Calculated properties

* AuO4Sb (No. 9): r2SCAN shifted to the HSE06 gap long-wavelength limit of the optical refractive index n∞ 2.52, high-frequency dielectric constant 6.37, n(589 nm) 3.17, long-wavelength refractive-index anisotropy 0.218, optical anisotropy Δn (589 nm) 0.640, direct absorption onset at α = 1 μm⁻¹ 2.09 eV
* Al2S2Te (No. 109): r2SCAN+rVV10 shifted to the HSE06 gap long-wavelength limit of the optical refractive index n∞ 2.35, high-frequency dielectric constant 5.50, n(589 nm) 2.47, long-wavelength refractive-index anisotropy 0.013, optical anisotropy Δn (589 nm) 0.010, reciprocal dispersive power 14
* Gd3O3Sb (No. 12): r2SCAN shifted to the HSE06 gap long-wavelength limit of the optical refractive index n∞ 2.93, high-frequency dielectric constant 8.61, n(589 nm) 3.07, long-wavelength refractive-index anisotropy 0.614, optical anisotropy Δn (589 nm) 0.479, direct absorption onset at α = 1 μm⁻¹ 1.24 eV
* Cs3IO5 (Cmcm): r2SCAN shifted to the HSE06 gap long-wavelength limit of the optical refractive index n∞ 1.73, high-frequency dielectric constant 2.99, n(589 nm) 1.76, long-wavelength refractive-index anisotropy 0.032, optical anisotropy Δn (589 nm) 0.036, reciprocal dispersive power 42
* C10H4CuN5O2 (No. 2): r2SCAN+rVV10 shifted to the HSE06 gap long-wavelength limit of the optical refractive index n∞ 2.05, high-frequency dielectric constant 4.21, n(589 nm) 2.68, long-wavelength refractive-index anisotropy 0.784, optical anisotropy Δn (589 nm) 1.922, direct absorption onset at α = 1 μm⁻¹ 1.93 eV
* Br2InNa (No. 227): r2SCAN+rVV10 shifted to the HSE06 gap long-wavelength limit of the optical refractive index n∞ 2.05, high-frequency dielectric constant 4.21, n(589 nm) 2.16, reciprocal dispersive power 13, direct absorption onset at α = 1 μm⁻¹ 3.58 eV, computed excess of the optical onset over the energy gap 0.66 eV
* CrF12Sb2 (No. 2): r2SCAN+U+rVV10 shifted to the HSE06 gap long-wavelength limit of the optical refractive index n∞ 1.52, high-frequency dielectric constant 2.31, n(589 nm) 1.55, long-wavelength refractive-index anisotropy 0.061, optical anisotropy Δn (589 nm) 0.101, direct absorption onset at α = 1 μm⁻¹ 2.86 eV
* dipotassium tetracyanoplatinate (K2Pt(CN)4) (No. 56): r2SCAN shifted to the HSE06 gap long-wavelength limit of the optical refractive index n∞ 1.72, high-frequency dielectric constant 2.96, n(589 nm) 1.78, long-wavelength refractive-index anisotropy 0.132, optical anisotropy Δn (589 nm) 0.058, reciprocal dispersive power 12
* Ce2Na3ScSe6 (No. 12): r2SCAN+rVV10 shifted to the HSE06 gap long-wavelength limit of the optical refractive index n∞ 2.19, high-frequency dielectric constant 4.78, n(589 nm) 2.27, long-wavelength refractive-index anisotropy 0.119, optical anisotropy Δn (589 nm) 0.141, reciprocal dispersive power 20
* Ca3O6Tc (No. 148): r2SCAN shifted to the HSE06 gap long-wavelength limit of the optical refractive index n∞ 2.34, high-frequency dielectric constant 5.50, n(589 nm) 0.97, long-wavelength refractive-index anisotropy 0.136, optical anisotropy Δn (589 nm) 1.052, direct absorption onset at α = 1 μm⁻¹ 1.61 eV
* MgO3Zn2 (No. 9): r2SCAN shifted to the HSE06 gap long-wavelength limit of the optical refractive index n∞ 1.83, high-frequency dielectric constant 3.34, n(589 nm) 1.88, long-wavelength refractive-index anisotropy 0.004, optical anisotropy Δn (589 nm) 0.005, reciprocal dispersive power 20
* Cl2CoH2MgO2 (No. 156): r2SCAN+U+rVV10 shifted to the HSE06 gap long-wavelength limit of the optical refractive index n∞ 1.77, high-frequency dielectric constant 3.13, n(589 nm) 1.79, long-wavelength refractive-index anisotropy 0.007, optical anisotropy Δn (589 nm) 0.004, reciprocal dispersive power 46
* BaS6Sr5 (No. 12): r2SCAN+rVV10 shifted to the HSE06 gap long-wavelength limit of the optical refractive index n∞ 2.08, high-frequency dielectric constant 4.32, n(589 nm) 2.16, long-wavelength refractive-index anisotropy 0.001, optical anisotropy Δn (589 nm) 0.001, reciprocal dispersive power 18
* CaHgNa2Sb2 (No. 26): r2SCAN shifted to the HSE06 gap with spin–orbit coupling long-wavelength limit of the optical refractive index n∞ 3.73, high-frequency dielectric constant 13.9, n(589 nm) 4.07, long-wavelength refractive-index anisotropy 0.446, optical anisotropy Δn (589 nm) 0.374, direct absorption onset at α = 1 μm⁻¹ 0.36 eV
* C16H12F5NO2 (No. 4): r2SCAN+rVV10 shifted to the HSE06 gap long-wavelength limit of the optical refractive index n∞ 1.72, high-frequency dielectric constant 2.95, n(589 nm) 1.76, long-wavelength refractive-index anisotropy 0.209, optical anisotropy Δn (589 nm) 0.242, reciprocal dispersive power 21
* LaSSeTl (No. 160): r2SCAN+rVV10 shifted to the HSE06 gap long-wavelength limit of the optical refractive index n∞ 2.63, high-frequency dielectric constant 6.92, n(589 nm) 2.86, long-wavelength refractive-index anisotropy 0.005, optical anisotropy Δn (589 nm) 0.007, direct absorption onset at α = 1 μm⁻¹ 2.98 eV